Computed values

Compound; Symmetry; System; Functional; Remark; Result
bare TiN(100) surface; -; reaction Zr(NMe2)4 → Zr(NMe2)3* + NMe2* (Zr(NMe2)4 = tetrakis(dimethylamido)zirconium), supercell area 1.16 nm², p_gas = 10 Pa; transition-state theory on optB88-vdW//r2SCAN+rVV10; "r2SCAN+rVV10 missed its lab check on sticking probabilities; crowded by its periodic images; with estimated vibrations"; log10 of the surface reaction rate constant relative to the adsorbed state, k in s⁻¹, T = 250 °C 2.1
low quartz (SiO2); -; Ga_Si–C_Si, charge 0, C1 symmetry, local vibrational mode: the highest of 2, mainly a stretch of O-C; r²SCAN; its lab check passed, but had no case like this; "harmonic isotope shift ν(¹³C) − ν(¹²C) for substitution of the defect C atom -42.7 1/cm; harmonic isotopic shift on replacing ¹⁶O with ¹⁸O at a site 1.24 Å from the defect's C -25.7 1/cm"
gas-phase dissociative ionization e⁻ + PhCOOH → Ph⁺ + HOCO + 2 e⁻; -; parent molecule: benzoic acid; PBE0-D3(BJ)//ωB97X-D3(BJ); -; thermochemical threshold Eth(0 K) 12.79 eV
Ru (0001), bare; -; "reaction [C6H5N]H* + Hf(OtBu)4 → [C6H5N]Hf(OtBu)3* + tBuOH (Hf(OtBu)4 = tetrakis(tert-butoxo)hafnium) at a full inhibitor layer of aniline (bound by aniline → C6H6N* + ½ H2; 1.9 per nm²), 1.57 nm² supercell"; optB88-vdW//r2SCAN+rVV10; not checked against measurements; "TS energy relative to separated reactants -0.76 eV; activation barrier from the adsorbed state 0.69 eV; reaction energy to the adsorbed products, relative to the separated reactants -1.28 eV; reaction energy between isolated reactants and isolated products -0.45 eV"
Ta; Im-3m; r2SCAN lattice parameters and atomic positions; r2SCAN + Boltzmann transport with a constant mean free path; this method missed its lab check; normal Hall coefficient at 295 K (low field, negative for n-type conduction) 0.939 ×10⁻¹⁰ m³/C
monoclinic ZrO2; P21/c; F_i–F_O, most favourable atomic arrangement for each defect charge; HSE; not checked against measurements; "lowest principal elastic dipole moment at charge 0 (positive sign: defect expands the lattice) -3.2 eV; median of the three elastic dipole tensor eigenvalues for the defect with charge 0 (positive when the crystal tends to expand) 2.4 eV; P1 in the 0 charge state (elastic dipole principal values ordered P1 ≥ P2 ≥ P3, positive for dilatation of the crystal) 4.2 eV"
Sc6Pb5; Ibam; r2SCAN structure, axes c < a < b; r2SCAN + Boltzmann transport with a constant relaxation time; "this method missed its lab check on Hall coefficients for a constant mean free path; a component's sign depends on the scattering that is assumed"; "ordinary Hall effect (OHE) coefficient in a weak a-axis magnetic field at 295 K (negative for electrons) 16.4 ×10⁻¹⁰ m³/C; initial slope dρ_H/dB of the ordinary Hall resistivity for B ∥ b at 295 K (negative if electron-like) 14.6 ×10⁻¹⁰ m³/C; RH (ordinary, B → 0, B ∥ c, T = 295 K, negative if electron-like) -0.300 ×10⁻¹⁰ m³/C; 295 K ordinary Hall coeff. (low field, avg. over directions, − for electrons, + for holes) 10.2 ×10⁻¹⁰ m³/C"
CuAl2; I4/mcm; interstitial Br, most stable site, Br next to 4 Al and 4 Cu, host Al displaced off the lattice sites, Br taken from HBr with release of H2; RPBE on rescaled r2SCAN geometries; "not checked against measurements; the small cell strains the interstitial, raising its energy"; "solution energy without ZPE correction 2.94 eV; energy of dissolution (r2SCAN ZPVE included) 2.95 eV"
gaseous MoMeF3⁺; -; doublet, cation of: trifluoro(methyl)molybdenum; ωB97X-D3(BJ); -; ∠(F–Mo–F)_max 123 deg
first transition state in the aqueous cleavage of the Ge-Cl bond of Ge(OH)3-Cl by water; -; "3 further explicit waters, in pure water, associative path; at this point: Ge-O forms"; B3LYP-D4/C-PCM; -; "r(Ge–Cl_leaving) 2.204 Å; magnitude of the imaginary wavenumber 49 1/cm; Ge···O distance for the bond being formed 2.580 Å; bond angle between the attacking and departing groups 172 deg"
a-Ga-Zn-O (cation ratio Ga:Zn = 2:1); -; "Zn atom (bonded to 4 O; 2.66 Å from the defect) at interstitial H (charge -1; as a hydroxyl; nearest metals Zn at 2.6 Å, Zn at 2.6 Å, Zn at 2.6 Å, Zn at 2.7 Å and Zn at 2.7 Å)"; r²SCAN; "not checked against measurements; a learned potential made the glass; metals trap two of the electrons, and in HSE06 such forms are almost never as stable as charge +1; includes a lasting rearrangement of the glass; without the cell's charged background, about 0.2 eV higher per unit of positive charge; with the core hole its sign may differ"; "Zn 1s BE shift (initial state only) vs. mean Zn BE of the defect-free film -0.20 eV; defect-induced initial-state shift in the Zn 1s binding energy of the same atom -0.13 eV"
dangling bond on a silicon atom with two Si and one O nearest neighbors, in the vicinity of the interface of the Si(001)/SiO2/HfO2 stack; -; 0.6 Å into the Si from interface 1, the upper (001) face of Si against SiO2, total charge 0, reaction: Si-H + NH3 → Si-NH2 + H2; HISS; "one path at one site in one model; not checked against measurements"; "initial state (IS) energy with the noninteracting neutral passivated defect and NH3 gas molecule as the reference 0.52 eV; ΔETS relative to a lone neutral passivated DB and NH3 gas 2.24 eV; relative energy of the final state (zero = neutral passivated site alone + NH3 gas) 0.53 eV"
NiYGe; Pnma; relaxed using the r2SCAN functional, b the shortest axis and c the longest; HSE06 + Boltzmann transport with a constant mean free path; not checked against measurements; "orbital MR (B ⊥ I, Bλ = 100 T nm, three-axis average) 2.0 %; orbital MR (B ⊥ I, Bλ = 1000 T nm, three-axis average) 43 %; relative resistivity change from orbital motion in a longitudinal magnetic field, averaged over three axes at Bℓ = 100 T nm 1.2 %; relative resistivity change from orbital motion in a longitudinal magnetic field, averaged over three axes at Bℓ = 1000 T nm 22 %"
rutile SnO2; -; Si_Sn center, charge +1, spin 1/2, about C2v symmetry, nucleus: Sn with 6 O at 2.06 to 2.11 Å, 4.85 Å from the atom with the most spin; DD-PBE0 on HSE06 geometries; -; net unpaired spin inside the atomic Voronoi polyhedron 0.000 electrons
dissociative electron ionisation of an isolated HfF2 molecule into HfF⁺, atomic fluorine and 2 outgoing electrons; -; -; PBE0-D3(BJ)//ωB97X-D3(BJ); "not checked against measurements; the spin-orbit correction may lower a closed shell slightly too much"; thermochemical threshold Eth(0 K) 13.70 eV
MoSi2; I4/mmm; C11b structure, in shear on (013) along [100], other stresses relaxed; r²SCAN; -; "relative change in shear-plane spacing at 1.4% shear strain 0.0 %; relative change in shear-plane spacing at 3.5% shear strain 0.1 %; relative change in shear-plane spacing at 7% shear strain 0.4 %; relative change in shear-plane spacing at 10.5% shear strain 0.9 %; relative change in shear-plane spacing at 14% shear strain 1.7 %; relative change in shear-plane spacing at 17.5% shear strain 2.7 %"
the gas-phase ligand exchange TaBr5 + SiH3N(CH3)2 → Ta(N(CH3)2)Br4 + SiH3Br; -; -; r2SCAN-D4//ωB97X-D3(BJ); not checked against measurements; ΔH_rxn at 298 K -36.2 kJ mol⁻¹
amorphous mixed oxide of indium, gallium and zinc in the atomic proportions 2:1:1; -; "O atom (bonded to 2 In and 1 Zn; to 2 In and 2 Zn without the defect; 1.66 Å from the defect) at interstitial H (charge +1; as a hydroxyl; nearest metals Zn at 2.3 Å, Ga at 2.4 Å, Zn at 2.9 Å, Zn at 3.0 Å and In at 3.0 Å)"; HSE06 on r2SCAN geometries; "such values missed their lab check; a learned potential made the glass; the structure isn't a minimum in HSE06"; ¹⁷O QCC (C_Q) -3.21 MHz
the gas-phase dissociation MoCp(NH2)2 → Mo(NH2)2 + Cp; -; -; B2GP-PLYP-D3(BJ)//ωB97X-D3(BJ); "not checked against measurements; a ground state's spin is unsure"; bond dissociation energy at 0 K 3.56 eV
an O vacancy near the interface of amorphous Al2O3 on amorphous InGaZnO4; -; 1.4 Å into the amorphous Al2O3 from interface 2; TASK; "one site in one model; shallow levels aren't counted; a nearby site is lower; a lower state of another sort isn't counted; a lower structure may be missing"; only stable charge state within the gap of amorphous InGaZnO4 2 e
Σ5 (310)[001] symmetric tilt grain boundary in fcc Al; -; -; GGA-PBEsol; the same calculation in r2SCAN missed its lab check; grain boundary formation energy 0.532 J/m^2
an isolated pair of neutral Zr atoms; -; lowest electronic state found; scalar-relativistic r2SCAN; -; "HOMO level at 0.3 Å separation -3.96 eV; HOMO level at 0.4 Å separation -1.29 eV; HOMO level at 0.45 Å separation -5.42 eV; HOMO level at 0.5 Å separation -5.93 eV; HOMO level at 0.6 Å separation -5.89 eV; HOMO level at 0.7 Å separation -5.80 eV"
underdense amorphous InGaZnO4 of density 5.24 g/cm³; -; "Ga atom (bonded to 4 O; 2.76 Å from the defect) at interstitial H (charge -1; as H on metal; nearest metals Ga at 1.5 Å, Ga at 2.8 Å, Zn at 3.0 Å, Ga at 3.1 Å and Zn at 3.7 Å)"; r²SCAN; "not checked against measurements; a learned potential made the glass; usually not the lowest form at this charge; without the cell's charged background, about 0.2 eV higher per unit of positive charge; with the core hole its sign may differ"; "Ga 1s BE shift (initial state only) vs. mean Ga BE of the defect-free film -0.51 eV; defect-induced initial-state shift in the Ga 1s binding energy of the same atom -0.43 eV"
cuprite Cu2O; -; Sn_i center, in the lowest-energy configuration along its migration path; GGA-PBEsol; "a rival form or path lies close; not checked against measurements"; "minimum eigenvalue of the elastic dipole tensor P(q = +2), electron chemical potential at the VBM (positive for a defect that expands the host) 13.9 eV; P2 (principal elastic dipole components ordered P1 ≤ P2 ≤ P3, positive = expansive), q = +2, EF = E_VBM 15.8 eV; P_max(q = +2, EF = E_VBM), largest eigenvalue of the elastic dipole tensor (positive = expansion) 17.0 eV"